Mg2ZnHgSi4As8 [Pm] / r2SCAN / energy of mixing from MgHgSi2As4 and MgZnSi2As4 in the Ama2 structure: 2.740 meV/atom